Calculated properties

Q: What does GGA-PBEsol give for CoAuIn3 (space group P3m1) (P = 3 GPa)?
A: The out-of-plane (c-axis) ρλ product is 30.71 10⁻¹⁶ Ω m².

Q: What does GGA-PBEsol give for AuCuIn4 (space group I422)?
A: The out-of-plane (c-axis) ρλ product is 8.134 10⁻¹⁶ Ω m².